Simulation summary

## gaseous SeMe⁺, triplet, cation of: methylselenium
ωB97X-D3(BJ) results
R_Se–C: 1.890 Å

## gaseous SeMe2⁺, doublet, cation of: dimethylselenium
ωB97X-D3(BJ) results
selenium–carbon distance (centre to ligand): 1.914 Å
angle subtended at Se by two C atoms: 100 deg